[r2SCAN] Sr₂CuFeO₃S (space group P4/nmm), (001) facet: adsorption energy E_ads of O at the r2SCAN level = 2.65 eV, r2SCAN-calculated adsorption energy E_ads for OOH = 3.59 eV, atomic oxygen adsorption energy minus OOH adsorption energy from the r²SCAN meta-GGA = -0.94 eV
[r2SCAN] Fe₂Ni (space group Cmcm), (131) facet: adsorption energy E_ads of O at the r2SCAN level = -0.959 eV
[r2SCAN] Mn₃Co₄Ga (space group Im3̄m), (110) facet, slab: large: adsorption energy E_ads of O at the r2SCAN level = -1.108 eV
[r2SCAN] Ba₂Pd₅As₃ (space group Ibam), (100) facet, slab: large: adsorption energy E_ads of O at the r2SCAN level = -0.45 eV, r2SCAN-calculated adsorption energy E_ads for CO = -1.71 eV, atomic oxygen adsorption energy minus CO adsorption energy from the r²SCAN meta-GGA = 1.259 eV
[r2SCAN] FeZn (space group P4/nmm), (001) facet, slab: large: adsorption energy E_ads of O at the r2SCAN level = 0.01 eV
[r2SCAN] tetragonal Fe₂B, (211) facet: adsorption energy E_ads of O at the r2SCAN level = -0.739 eV
[r2SCAN] Fe₄Ni₅Zn (space group Pmmm), (001) facet: adsorption energy E_ads of O at the r2SCAN level = -0.25 eV, adsorption energy E_ads of C at the r2SCAN level = 1.92 eV, r2SCAN-calculated ΔΔE_ads(C − O) = 2.17 eV
[r2SCAN] FeCo5 (space group Cmmm), (131) surface: adsorption energy E_ads of O at the r2SCAN level = -0.622 eV
[r2SCAN] MoB (space group I4₁/amd), (112) facet, slab: large: adsorption energy E_ads of O at the r2SCAN level = -1.06 eV
[r2SCAN] FeIr₃ (space group I4/mmm), (112) facet: adsorption energy E_ads of O at the r2SCAN level = 0.27 eV, adsorption energy E_ads of N at the r2SCAN level = -0.74 eV, r2SCAN-calculated ΔΔE_ads(N − O) = -1.018 eV
[r2SCAN] moncheite (PtTe₂), (0001) facet: adsorption energy E_ads of O at the r2SCAN level = 2.266 eV, r2SCAN-calculated adsorption energy E_ads for OOH = 4.46 eV, atomic oxygen adsorption energy minus OOH adsorption energy from the r²SCAN meta-GGA = -2.19 eV
[r2SCAN] Ni₃Pt₂ (space group P1̄), (011̄) facet: adsorption energy E_ads of O at the r2SCAN level = 0.091 eV
[r2SCAN] Zr₂O (space group P312), (0001) facet: adsorption energy E_ads of O at the r2SCAN level = -3.76 eV
[r2SCAN] L11 PtCu, (011̄2) facet, slab: large: adsorption energy E_ads of O at the r2SCAN level = 1.007 eV, r2SCAN-calculated adsorption energy E_ads for OOH = 3.53 eV, atomic oxygen adsorption energy minus OOH adsorption energy from the r²SCAN meta-GGA = -2.53 eV
[r2SCAN] Co23B6 (space group Fm-3m), (111) surface: adsorption energy E_ads of O at the r2SCAN level = -0.58 eV, adsorption energy E_ads of N at the r2SCAN level = -0.88 eV, r2SCAN-calculated ΔΔE_ads(N − O) = -0.295 eV
[r2SCAN] Fe2CrAl (space group Fm-3m), (110) surface: adsorption energy E_ads of O at the r2SCAN level = -1.49 eV, adsorption energy E_ads of N at the r2SCAN level = -1.85 eV, r2SCAN-calculated ΔΔE_ads(N − O) = -0.354 eV
[r2SCAN] TiTaN (space group P3m1), (011̄1) facet: adsorption energy E_ads of O at the r2SCAN level = -3.536 eV
[r2SCAN] Fe13Ni3 (space group Amm2), (001) surface: adsorption energy E_ads of O at the r2SCAN level = -1.215 eV
[r2SCAN] WNiP (space group P6̄2m), (112̄1) facet: adsorption energy E_ads of O at the r2SCAN level = -1.46 eV, adsorption energy E_ads of C at the r2SCAN level = 1.37 eV, r2SCAN-calculated ΔΔE_ads(C − O) = 2.822 eV
[r2SCAN] YZrGa (space group I4/mmm), (001) facet: adsorption energy E_ads of O at the r2SCAN level = -1.99 eV
[r2SCAN] Fe2Rh2Ga (space group R-3m), (01-15) surface, slab: large: adsorption energy E_ads of O at the r2SCAN level = -0.504 eV
[r2SCAN] Sc₅Si₆ (space group Cmmm), (010) facet: adsorption energy E_ads of O at the r2SCAN level = -1.853 eV
[r2SCAN] Sc₃TaN₄ (space group R3̄m), (011̄8) facet: adsorption energy E_ads of O at the r2SCAN level = -1.731 eV
[r2SCAN] Cu2GeTe2S (space group Imm2), (010) surface: adsorption energy E_ads of O at the r2SCAN level = 1.352 eV, r2SCAN-calculated adsorption energy E_ads for OOH = 4.03 eV, atomic oxygen adsorption energy minus OOH adsorption energy from the r²SCAN meta-GGA = -2.68 eV